{"formula": "H-terminated Si(111) (one H per surface Si atom)", "case": "etch step (*Si)3SiH + Br(g) → (*Si)3Si• + HBr(g) (Br• taking H), 1.15 nm² cell", "xc": "HSE06-D3(BJ)//r²SCAN+rVV10 with a CCSD(T) cluster correction", "remark": "this method missed its lab check on barriers; a barrierless path may exist; semilocal DFT tends to lower or remove radicals' barriers; the saddle may be that of another motion", "forward barrier from the starting geometry of the path [eV]": 0.00}